r2SCAN meta-GGA gives a Zn atom (bonded to 3 O; to 4 O without the defect; 3.83 Å from the defect) at interstitial H (charge -1; as a hydroxyl; nearest metals Zn at 2.4 Å, In at 2.6 Å, In at 2.6 Å, In at 2.7 Å and In at 2.9 Å) in amorphous In-Zn oxide (In:Zn = 5:1) (remark: not checked against measurements; a learned potential made the glass; metals trap two of the electrons, and in HSE06 such forms are almost never as stable as charge +1; includes a lasting rearrangement of the glass; without the cell's charged background, about 0.2 eV higher per unit of positive charge; with the core hole its sign may differ) a Zn 1s BE shift (initial state only) vs. mean Zn BE of the defect-free film of 0.76 eV and a change in the atom's initial-state Zn 1s binding energy on introducing the defect of 1.19 eV.
r2SCAN meta-GGA predicts that a Zn atom (bonded to 4 O; 2.88 Å from the defect) at interstitial H (charge -1; as H on metal; nearest metals Zn at 1.7 Å, Ga at 1.9 Å, Zn at 2.1 Å, Ga at 2.4 Å and Zn at 2.9 Å) in amorphous oxide with a metal composition of In:Ga:Zn = 1:3:6 (remark: not checked against measurements; a learned potential made the glass; usually not the lowest form at this charge; without the cell's charged background, about 0.2 eV higher per unit of positive charge; with the core hole its sign may differ) has a Zn 1s BE shift (initial state only) vs. mean Zn BE of the defect-free film of -0.17 eV and a change in the atom's initial-state Zn 1s binding energy on introducing the defect of -0.02 eV.
r2SCAN meta-GGA predicts that a Zn atom (bonded to 4 O; 3.36 Å from the defect) (the higher in shift of 2 such) at an O vacancy holding one H (charge +1; as H on metal; the missing O was bonded to 1 Ga and 3 Zn; nearest metals Ga at 1.7 Å, Zn at 2.2 Å, Zn at 2.3 Å, Zn at 2.6 Å and Zn at 3.4 Å) in amorphous Ga-Zn mixed oxide with a molar Ga-to-Zn ratio of 1:2 (remark: not checked against measurements; a learned potential made the glass; without the cell's charged background, about 0.2 eV higher per unit of positive charge; with the core hole its sign may differ) has a Zn 1s BE shift (initial state only) vs. mean Zn BE of the defect-free film of 0.14 eV and a change in the atom's initial-state Zn 1s binding energy on introducing the defect of 0.05 eV.
r2SCAN meta-GGA gives a Zn atom (bonded to 4 O; 3.60 Å from the defect) at an O vacancy (charge +2; the missing O was bonded to 1 Ga and 3 Zn; nearest metals Zn at 2.2 Å, Ga at 2.2 Å, Zn at 2.2 Å, Zn at 2.6 Å and Ga at 3.2 Å) in amorphous oxide with a metal composition of In:Ga:Zn = 2:1:3 (remark: not checked against measurements; a learned potential made the glass; includes a lasting rearrangement of the glass; without the cell's charged background, about 0.2 eV higher per unit of positive charge; with the core hole its sign may differ) a Zn 1s BE shift (initial state only) vs. mean Zn BE of the defect-free film of -0.10 eV and a change in the atom's initial-state Zn 1s binding energy on introducing the defect of 0.03 eV.
r2SCAN meta-GGA predicts that a Zn atom (bonded to 4 O; 3.89 Å from the defect) (the lower in shift of 2 such) at an O vacancy with one H 4.2 Å away (charge -1; as H on metal; the missing O was bonded to 1 In and 3 Zn; the metals nearest to the vacant site are Ga at 1.5 Å, In at 1.8 Å, Zn at 2.5 Å, Zn at 2.6 Å and Zn at 3.3 Å) in amorphous oxide with a metal composition of In:Ga:Zn = 1:1:4 (remark: not checked against measurements; a learned potential made the glass; metals trap two of the electrons, and in HSE06 such forms are almost never as stable as charge +1; without the cell's charged background, about 0.2 eV higher per unit of positive charge; with the core hole its sign may differ) has a Zn 1s BE shift (initial state only) vs. mean Zn BE of the defect-free film of -0.07 eV and a change in the atom's initial-state Zn 1s binding energy on introducing the defect of 0.01 eV.
r2SCAN meta-GGA predicts that a Zn atom (bonded to 5 O; 2.57 Å from the defect) at an O vacancy holding two H (charge +2; as one H on metal and a hydroxyl; the missing O was bonded to 2 Ga and 1 Zn; nearest metals Ga at 1.5 Å, Zn at 2.4 Å, Ga at 2.5 Å, Zn at 3.1 Å and Zn at 3.3 Å) in amorphous Ga-Zn mixed oxide with a molar Ga-to-Zn ratio of 1:1 (remark: not checked against measurements; a learned potential made the glass; without the cell's charged background, about 0.2 eV higher per unit of positive charge; with the core hole its sign may differ) has a Zn 1s BE shift (initial state only) vs. mean Zn BE of the defect-free film of 0.26 eV and a change in the atom's initial-state Zn 1s binding energy on introducing the defect of 0.39 eV.
r2SCAN meta-GGA gives a Zn atom (bonded to 4 O; 3.62 Å from the defect) at an O vacancy holding one H (charge +1; as H on metal; the missing O was bonded to 3 Ga and 1 Zn; nearest metals Ga at 1.7 Å, Ga at 2.1 Å, Ga at 2.3 Å, Zn at 2.8 Å and Ga at 3.5 Å) in amorphous Ga-Zn mixed oxide with a molar Ga-to-Zn ratio of 5:1 (remark: not checked against measurements; a learned potential made the glass; without the cell's charged background, about 0.2 eV higher per unit of positive charge; with the core hole its sign may differ) a Zn 1s BE shift (initial state only) vs. mean Zn BE of the defect-free film of 0.41 eV and a change in the atom's initial-state Zn 1s binding energy on introducing the defect of 0.32 eV.
r2SCAN meta-GGA gives a Zn atom (bonded to 4 O; 3.10 Å from the defect) at two interstitial H from a split H2 (charge 0; as one H on metal and a hydroxyl; the metals nearest to either H are Zn at 1.6 Å, Zn at 1.7 Å, Zn at 2.5 Å, Zn at 2.5 Å and In at 2.7 Å) in amorphous In-Zn mixed oxide with a molar In-to-Zn ratio of 1:3 (remark: not checked against measurements; a learned potential made the glass; includes a lasting rearrangement of the glass; with the core hole its sign may differ) a Zn 1s BE shift (initial state only) vs. mean Zn BE of the defect-free film of 0.16 eV and a change in the atom's initial-state Zn 1s binding energy on introducing the defect of -0.19 eV.
r2SCAN meta-GGA gives a Zn atom (bonded to 4 O; 2.48 Å from the defect) at an O vacancy holding two H (charge +2; as one H on metal and a hydroxyl; the missing O was bonded to 2 In, 1 Ga and 1 Zn; nearest metals In at 2.2 Å, Zn at 2.2 Å, In at 2.3 Å, Ga at 2.3 Å and In at 3.4 Å) in amorphous In-Ga-Zn oxide (In:Ga:Zn = 5:1:3) (remark: not checked against measurements; a learned potential made the glass; without the cell's charged background, about 0.2 eV higher per unit of positive charge; with the core hole its sign may differ) a Zn 1s BE shift (initial state only) vs. mean Zn BE of the defect-free film of 0.17 eV and a change in the atom's initial-state Zn 1s binding energy on introducing the defect of -0.01 eV.
r2SCAN meta-GGA gives a Zn atom (bonded to 4 O; 2.50 Å from the defect) at interstitial H (charge -1; as a hydroxyl; nearest metals Ga at 2.5 Å, Zn at 2.5 Å, Zn at 2.5 Å, Ga at 3.0 Å and Ga at 3.0 Å) in amorphous Ga-Zn oxide (Ga:Zn = 2:1) (remark: not checked against measurements; a learned potential made the glass; metals trap two of the electrons; includes a lasting rearrangement of the glass; without the cell's charged background, about 0.2 eV higher per unit of positive charge; with the core hole its sign may differ) a Zn 1s BE shift (initial state only) vs. mean Zn BE of the defect-free film of -0.17 eV and a change in the atom's initial-state Zn 1s binding energy on introducing the defect of -0.20 eV.
r2SCAN meta-GGA gives a Zn atom (bonded to 5 O; 2.63 Å from the defect) at interstitial H (charge -1; as a hydroxyl; nearest metals Zn at 2.4 Å, Zn at 2.5 Å, Zn at 2.6 Å, Zn at 2.6 Å and Zn at 2.8 Å) in amorphous Ga-Zn mixed oxide with a molar Ga-to-Zn ratio of 1:5 (remark: not checked against measurements; a learned potential made the glass; it may ionize in a larger cell; metals trap two of the electrons, and in HSE06 such forms are almost never as stable as charge +1; includes a lasting rearrangement of the glass; without the cell's charged background, about 0.2 eV higher per unit of positive charge; with the core hole its sign may differ) a Zn 1s BE shift (initial state only) vs. mean Zn BE of the defect-free film of -0.25 eV and a change in the atom's initial-state Zn 1s binding energy on introducing the defect of 0.11 eV.
r2SCAN meta-GGA predicts that a Zn atom (neighbours O at 2.00, 2.05, 2.06 and 2.07 Å; H at 1.71 Å; nearest metal In at 3.08 Å; 1.71 Å from the defect) at an O vacancy with one H 2.9 Å away (charge -1; as H on metal; the missing O was bonded to 1 In, 1 Ga and 2 Zn; the metals nearest to the vacant site are Ga at 1.7 Å, In at 1.9 Å, Zn at 2.2 Å, Zn at 2.3 Å and In at 3.6 Å) in amorphous oxide with a metal composition of In:Ga:Zn = 3:2:1 (remark: not checked against measurements; a learned potential made the glass; it may ionize in a larger cell; metals trap two of the electrons, and in HSE06 such forms are almost never as stable as charge +1; without the cell's charged background, about 0.2 eV higher per unit of positive charge; with the core hole its sign may differ) has a Zn 1s BE shift (initial state only) vs. mean Zn BE of the defect-free film of -0.04 eV and a change in the atom's initial-state Zn 1s binding energy on introducing the defect of -0.12 eV.
r2SCAN meta-GGA gives a Zn atom (bonded to 4 O; 3.42 Å from the defect) at interstitial H (charge -1; as H on metal; nearest metals Zn at 1.6 Å, In at 2.0 Å, Zn at 2.4 Å, Zn at 2.7 Å and Zn at 3.1 Å) in amorphous In-Zn mixed oxide with a molar In-to-Zn ratio of 1:1 (remark: not checked against measurements; a learned potential made the glass; usually not the lowest form at this charge; includes a lasting rearrangement of the glass; without the cell's charged background, about 0.2 eV higher per unit of positive charge; with the core hole its sign may differ) a Zn 1s BE shift (initial state only) vs. mean Zn BE of the defect-free film of -0.47 eV and a change in the atom's initial-state Zn 1s binding energy on introducing the defect of 0.03 eV.
r2SCAN meta-GGA predicts that a Zn atom (bonded to 4 O; 3.84 Å from the defect) at an O vacancy (charge 0; the missing O was bonded to 3 In and 1 Zn; nearest metals In at 1.7 Å, Zn at 1.8 Å, In at 2.1 Å, In at 2.6 Å and Zn at 3.5 Å) in amorphous In-Ga-Zn oxide (In:Ga:Zn = 2:1:2) (remark: not checked against measurements; a learned potential made the glass; with the core hole its sign may differ) has a Zn 1s BE shift (initial state only) vs. mean Zn BE of the defect-free film of 0.10 eV and a change in the atom's initial-state Zn 1s binding energy on introducing the defect of 0.05 eV.
r2SCAN meta-GGA predicts that a Zn atom (bonded to 5 O; 2.65 Å from the defect) at an O vacancy holding two H (charge +2; as one H on metal and a hydroxyl; the missing O was bonded to 4 Zn; nearest metals Zn at 1.9 Å, Zn at 1.9 Å, Zn at 2.0 Å, Zn at 2.0 Å and Ga at 3.6 Å) in amorphous oxide with a metal composition of In:Ga:Zn = 5:1:6 (remark: not checked against measurements; a learned potential made the glass; without the cell's charged background, about 0.2 eV higher per unit of positive charge; with the core hole its sign may differ) has a Zn 1s BE shift (initial state only) vs. mean Zn BE of the defect-free film of 0.24 eV and a change in the atom's initial-state Zn 1s binding energy on introducing the defect of 0.21 eV.
r2SCAN meta-GGA gives a Zn atom (with a share of the trapped electrons; neighbours O at 1.94, 2.01 and 2.20 Å; nearest metal In at 2.65 Å; 1.89 Å from the defect) at an O vacancy holding one H (charge -1; as H on metal; the missing O was bonded to 2 In, 1 Ga and 1 Zn; nearest metals In at 1.8 Å, Zn at 1.9 Å, Ga at 2.3 Å, In at 2.6 Å and Zn at 3.0 Å) in InGaZnO4 in the amorphous phase (remark: not checked against measurements; a learned potential made the glass; it may ionize in a larger cell; metals trap two of the electrons, and in HSE06 such forms are almost never as stable as charge +1; without the cell's charged background, about 0.2 eV higher per unit of positive charge; with the core hole its sign may differ) a Zn 1s BE shift (initial state only) vs. mean Zn BE of the defect-free film of 0.61 eV and a change in the atom's initial-state Zn 1s binding energy on introducing the defect of 0.52 eV.
r2SCAN meta-GGA predicts that a Zn atom (bonded to 5 O; 3.86 Å from the defect) at an O vacancy holding one H (charge -1; as H on metal; the missing O was bonded to 1 In, 1 Ga and 2 Zn; nearest metals Ga at 1.7 Å, Zn at 1.9 Å, Zn at 1.9 Å, In at 2.6 Å and Ga at 3.2 Å) in amorphous oxide with a metal composition of In:Ga:Zn = 4:2:3 (remark: not checked against measurements; a learned potential made the glass; metals trap two of the electrons, and in HSE06 such forms are almost never as stable as charge +1; without the cell's charged background, about 0.2 eV higher per unit of positive charge; with the core hole its sign may differ) has a Zn 1s BE shift (initial state only) vs. mean Zn BE of the defect-free film of 0.26 eV and a change in the atom's initial-state Zn 1s binding energy on introducing the defect of 0.16 eV.
r2SCAN meta-GGA gives a Zn atom (bonded to 3 O and 1 H; to 4 O without the defect; 1.73 Å from the defect) at an O vacancy holding two H (charge 0; as two H on metals; the missing O was bonded to 1 In, 1 Ga and 2 Zn; nearest metals Zn at 1.9 Å, Zn at 2.0 Å, In at 2.2 Å, Ga at 2.3 Å and Ga at 3.6 Å) in amorphous In-Ga-Zn oxide (In:Ga:Zn = 1:4:1) (remark: not checked against measurements; a learned potential made the glass; includes a lasting rearrangement of the glass; with the core hole its sign may differ) a Zn 1s BE shift (initial state only) vs. mean Zn BE of the defect-free film of 0.72 eV and a change in the atom's initial-state Zn 1s binding energy on introducing the defect of 0.74 eV.
r2SCAN meta-GGA predicts that a Zn atom (bonded to 4 O; 2.51 Å from the defect) at an O vacancy (charge +2; the missing O was bonded to 4 Zn; nearest metals Zn at 1.9 Å, Zn at 2.2 Å, Zn at 2.5 Å, Zn at 2.5 Å and Zn at 3.3 Å) in amorphous In-Zn mixed oxide with a molar In-to-Zn ratio of 1:5 (remark: not checked against measurements; a learned potential made the glass; without the cell's charged background, about 0.2 eV higher per unit of positive charge; with the core hole its sign may differ) has a Zn 1s BE shift (initial state only) vs. mean Zn BE of the defect-free film of 0.47 eV and a change in the atom's initial-state Zn 1s binding energy on introducing the defect of 0.59 eV.
r2SCAN meta-GGA gives a Zn atom (bonded to 5 O; 3.57 Å from the defect) at interstitial H (charge -1; as H on metal; nearest metals In at 1.7 Å, Ga at 2.5 Å, Ga at 3.1 Å, Ga at 3.1 Å and In at 3.2 Å) in amorphous In-Ga-Zn oxide (In:Ga:Zn = 1:2:1) (remark: not checked against measurements; a learned potential made the glass; usually not the lowest form at this charge; without the cell's charged background, about 0.2 eV higher per unit of positive charge; with the core hole its sign may differ) a Zn 1s BE shift (initial state only) vs. mean Zn BE of the defect-free film of -0.02 eV and a change in the atom's initial-state Zn 1s binding energy on introducing the defect of 0.02 eV.
r2SCAN meta-GGA gives a Zn atom (bonded to 5 O; 2.06 Å from the defect) at an O vacancy with one H 4.0 Å away (charge -1; as H on metal; the missing O was bonded to 2 In and 2 Zn; the metals nearest to the vacant site are Ga at 1.6 Å, In at 1.6 Å, Zn at 2.1 Å, Ga at 3.2 Å and Zn at 3.4 Å) in amorphous In-Ga-Zn oxide (In:Ga:Zn = 3:1:1) (remark: not checked against measurements; a learned potential made the glass; it may ionize in a larger cell; metals trap two of the electrons, and in HSE06 such forms are almost never as stable as charge +1; without the cell's charged background, about 0.2 eV higher per unit of positive charge; with the core hole its sign may differ) a Zn 1s BE shift (initial state only) vs. mean Zn BE of the defect-free film of -0.18 eV and a change in the atom's initial-state Zn 1s binding energy on introducing the defect of -0.32 eV.
r2SCAN meta-GGA predicts that a Zn atom (bonded to 4 O; 3.52 Å from the defect) at an O vacancy (charge 0; the missing O was bonded to 1 In and 2 Ga; nearest metals In at 1.6 Å, Ga at 1.7 Å, Ga at 2.2 Å, Zn at 3.4 Å and Zn at 3.5 Å) in amorphous oxide with a metal composition of In:Ga:Zn = 2:1:1 (remark: not checked against measurements; a learned potential made the glass; with the core hole its sign may differ) has a Zn 1s BE shift (initial state only) vs. mean Zn BE of the defect-free film of -0.05 eV and a change in the atom's initial-state Zn 1s binding energy on introducing the defect of -0.54 eV.
r2SCAN meta-GGA predicts that a Zn atom (bonded to 4 O; 3.60 Å from the defect) at an O vacancy (charge 0; the missing O was bonded to 3 In; nearest metals In at 1.6 Å, In at 2.0 Å, In at 2.1 Å, Zn at 3.6 Å and Zn at 3.6 Å) in amorphous In-Zn mixed oxide with a molar In-to-Zn ratio of 2:1 (remark: not checked against measurements; a learned potential made the glass; with the core hole its sign may differ) has a Zn 1s BE shift (initial state only) vs. mean Zn BE of the defect-free film of 0.12 eV and a change in the atom's initial-state Zn 1s binding energy on introducing the defect of 0.07 eV.